First-principles data

C substituting for Si close to the interface of SiO₂ with the polar 4H-SiC surfaces, 0.9 Å into the amorphous SiO2 from interface 2, the C face, (000-1), of 4H-SiC against SiO2, at a site bonded to 1 C + 3 O by HSE06 (remark: one site in one model; one charge is only metastable; this method missed its lab check; includes rebonding) -> vertical -2-to--1 level measured from the valence band maximum of 4H-SiC 2.37 eV, E(q = -1, geometry of q = -2) − E(q = -1, relaxed geometry) 1.47 eV, configuration coordinate displacement ΔQ for the -1/-2 transition 2.1 amu^½ Å